{"formula": "IrO(chd) adsorbed on Ir(111)", "case": "chd: 1,3-cyclohexadiene", "xc": "optB88-vdW//rev-vdW-DF2", "remark": "the same calculation in rev-vdW-DF2 missed its lab check", "formation energy (against Ir(s), CH4(g), H2O(g) and H2(g)) [eV]": 5.91}
{"formula": "α-cristobalite SiO2(101) with 4.9 single silanols per nm²", "case": "F atom (bonded to Si of the surface) of reacted F2 (split into F (on Si) and FHO (with OH from the slab, with no bond to the surface)), coverage 0.61 per nm²", "xc": "HSE06 ΔSCF on r2SCAN+rVV10 geometries", "remark": "not checked against measurements; other products may be lower", "core-level F 1s binding-energy shift (relative to F bonded to F in gaseous F2) [eV]": -4.34}
{"formula": "the gas-phase dissociation BaO⁺ → Ba + O⁺", "xc": "ωB97M-V//ωB97X-D3(BJ)", "remark": "not checked against measurements", "dissociation energy at 0 K [eV]": 12.80}
{"formula": "gaseous GaMe(nBu)", "case": "name: butyl(methyl)gallium", "xc": "ωB97M-V//ωB97X-D3(BJ)", "change in the cation's energy on relaxing from the neutral's geometry [eV]": -1.17, "change in the anion's energy on relaxing from the neutral's geometry [eV]": -0.46}
{"formula": "non-crystalline Ga-Zn oxide of metal composition Ga:Zn = 1:1", "case": "O atom (bonded to 2 Ga and 1 Zn at 1.83 to 2.00 Å) (the higher in coupling of 2 such), pristine structure from quench run 1", "xc": "DFT (r2SCAN)", "remark": "such values missed their lab check; a learned potential made the glass", "quadrupole coupling C_Q of ¹⁷O [MHz]": 5.85, "field-gradient asymmetry η": 0.36}
{"formula": "two-atom system of uncharged O and Te in free space", "case": "state: lowest found, energy reference: free atoms", "xc": "scalar-relativistic ωB97M-V", "remark": "not checked against measurements", "interaction energy (1.1 Å apart) [eV]": 39.80, "interaction energy (1.2 Å apart) [eV]": 21.32, "interaction energy (1.3 Å apart) [eV]": 9.965, "interaction energy (1.4 Å apart) [eV]": 3.195, "interaction energy (1.5 Å apart) [eV]": -0.682, "interaction energy (1.6 Å apart) [eV]": -2.750}
{"formula": "surface reaction Ta(NH)Cl₅* → TaCl₅* + NH* on the N termination of ε-phase TaN(10-11)", "xc": "optB88-vdW//rev-vdW-DF2", "remark": "this method puts whole depositions too far uphill", "reaction energy (each species adsorbed separately) [eV]": -1.23}
{"formula": "Mo in hcp Ru at the symmetric tilt grain boundary with boundary plane (10-11) and rotation axis [1-210]", "case": "area per solute atom of 0.66 nm²", "xc": "DFT (PBEsol)", "remark": "only its sign in r2SCAN was checked against measurements", "Rice-Wang change in the work of separation per solute atom (negative if embrittling) (solute left where the cleavage finds it) [eV]": 0.35}